First-principles data

| Crystal | System | Functional | Remark | Trap energy E_T − E_V for the +2/0 transition, with respect to the a-Si3N4 valence band [eV] |
|---|---|---|---|---|
| Si interstitial defect near the interface between SiO2 and the underlying Si3N4 | distance 6.6 Å into a-Si3N4 from interface 2, bonding: 4 N (q = +4), 1 H + 2 N + 1 Si (q = -2) | r2SCAN | one site in one model; its rebonding leaves an atom further out short of a bond; the defect moves or rebonds away from this site; not converged with the cell's size; the same calculation in HSE06 missed its lab check | 1.29 |